DFT results

Calculations on ZrSn3O8 (P2/c) with r2SCAN yield a net magnetic moment of 0.00 μB/atom.
With PBEsol, we obtain for Yb4Bi3 (I-43d) a net magnetic moment of 0.00 μB/atom.